First-principles data

Q: What does DFT (r2SCAN) give for CoRuCu2Al8 (I4/mmm, tetragonal)?
A: The calculated energy band gap is 0.0 eV.

Task: estimate the DFT (PBE) result for the (11-20) surface of KNaGe7 (P3m1) (6.3 Å film).
Answer: work function 2.6 eV

Task: estimate the rVV10 result for 3C-SiC (F-43m).
Answer: calculated largest spacing between adjacent energy levels near the Fermi level 1.586 eV and calculated energy gap between occupied and unoccupied states 1.586 eV
In the lab, it shows a band gap of 2.3 eV (β, sphalerite, 298 K).

Q: What does r2SCAN+rVV10 give for a sheet of r-BN (R3m) (3 layers) (remark: doubtful)?
A: The EA is 1.3 eV.
Experiment gives BN (cubic, F-43m) an electron affinity of -0.3 eV.

Task: estimate the DFT (PBEsol) result for a neutral Y-on-Ga antisite in YScGaN3 (P3m1) (24-atom cell, from the pure elements).
Answer: ΔE_f -2.4 eV

Q: What does HSE06@PBE give for ordered MoS0.5Se1.5 (P21/m, monoclinic)?
A: The calculated energy band gap is 1.1 eV.

Q: What does SevenNet-0 (machine-learned potential) give for Be3ZnO4 (Amm2, orthorhombic)?
A: The atomic volume is 9 Å^3/atom.

Task: estimate the DFT (PBE) result for ordered AlSb0.5As0.5 (R3m, rhombohedral).
Answer: lattice parameter a 4.226 angstrom, unit-cell parameter c 20.75 angstrom, density 3.890 g/cm³, mean nearest-neighbor separation 2.541 angstrom and average distance d_avg from Sb to the 4 nearest atoms 2.646 angstrom